A zirconium substitutional on gallium (Zr_Ga) in GaAl3P4 in #215 (an ordered alloy) was studied in r²SCAN, where its Bader charge on Zr for defect charge state q = +1 equals 1.91 e.

Within r²SCAN, a zirconium substitutional on silicon (Zr_Si) in silicon carbodiimide nitride in #41 is found to have a Bader charge on Zr for defect charge state q = 0 of 2.43 e, a Bader charge on Zr for defect charge state q = -2 of 2.34 e and a Bader charge on Zr for defect charge state q = -3 of 2.11 e.